Computed values

Calculations on a (0001) slab of Ti₃N₂ (titanium nitride) in P3̄m1, No. 164 with DFT-r2SCAN (remark: on (0001), with the saddle 0.58 eV below the gas) yield a r2SCAN activation energy for NH₃ dissociation from the gas phase of 0.00 eV.